Simulation summary

A neutral Ag vacancy defect (VAg) (14-fold site) in BaAg6P2 (P4/mmm) (36-atom supercell, referenced to the pure elements) was studied in HSE06 (remark: doubtful: it includes the strain energy of another functional's geometry), where its defect formation energy equals 1.01 eV.

Within SevenNet-0 (machine-learned potential), a neutral Ba vacancy defect (VBa) in Ba2Ti5O9 (P4/mmm) (32-atom supercell, referenced to the pure elements) is found to have a defect formation energy of 3.87 eV.

Within PET-OMat-S (machine-learned potential), a neutral Mg vacancy defect (VMg) (site 2 of 2) in Mg2ZrSnO6 (R3) (40-atom supercell, referenced to the pure elements) is found to have a defect formation energy of 8.16 eV.

Within PBEsol, a neutral Ir vacancy defect (Va(Ir)) (site 6 of 8) in TaVIr2Ge2 (Pm) (48-atom supercell, referenced to the pure elements) is found to have a defect formation energy of 3.57 eV.